Calculations on N on Si's site near the interface of pseudomorphic Si0.75Ge0.25 on Si(001) (2.4 Å into the Si0.75Ge0.25 from interface 1, at a site bonded to 4 Si) with HSE06 (remark: one site in one model; this method missed its lab check) yield an E_t − E_v (+1/0), Si0.75Ge0.25 of 0.16 eV, an E_c − E(+1/0), Si0.75Ge0.25 of 0.75 eV, a thermodynamic transition level ε(+1/0) relative to the Si valence band maximum of 0.42 eV, a (+1/0) charge transition level below the CBM of Si of 0.70 eV, an E_t − E_v (0/-1), Si0.75Ge0.25 of 0.60 eV and an E_c − E(0/-1), Si0.75Ge0.25 of 0.32 eV.
With HISS, we obtain for N on Si's site near the interface of SiO2 on Si0.75Ge0.25(001) strained to Si (3.8 Å into the Si0.75Ge0.25 from interface 1) (remark: one site in one model; the same calculation in HSE06 missed its lab check) an E_t − E_v (0/-1), Si0.75Ge0.25 of 0.71 eV.
With TASK, we obtain for Au on Si's site with added H near the interface of HfO2/SiO2 on Si0.75Ge0.25(001) strained to Si (3.0 Å into the Si0.75Ge0.25 from interface 1, the upper (001) face of Si0.75Ge0.25 against SiO2) (remark: one site in one model; one charge is only metastable; not checked against measurements) an E_t − E_v (+1/0), Si0.75Ge0.25 of -0.35 eV and an E_t − E_v (-1/-2), Si0.75Ge0.25 of 1.01 eV.